| crystal | space group | system | theory | outward shift δz of outer Sn atoms with respect to mid-slab [Å] |
|---|---|---|---|---|
| (101) monoclinic Sn$_3$GeO$_5$ surface | P2$_1$ | Sn termination above Sn and 2 O | r2SCAN | -0.02 |